* Li2Ge4Sb5As (Cm): DFT (PBEsol) elastic Debye temperature 193.2 K
* Sr₂H₃Br (P3̄m1): HSE06 hybrid DFT elastic Debye temperature 301.0 K
* PdIn2 (Fm-3m): DFT (PBEsol) elastic Debye temperature 214.5 K
* Ag₃SF (R3): PBEsol+D3 elastic Debye temperature 156.9 K
* CsK₃H₃Br (Pmmm): PET-MAD-S 1.6 (machine-learned potential) elastic Debye temperature 183.1 K
* VNi (P4/mmm): DFT (PBEsol) elastic Debye temperature 498.4 K
* ordered AlP₀.₈Sb₀.₂ (Imm2): GFN1-xTB (tight binding) elastic Debye temperature 408.3 K
* ZrCoSi2 (R-3m): HSEsol elastic Debye temperature 576.9 K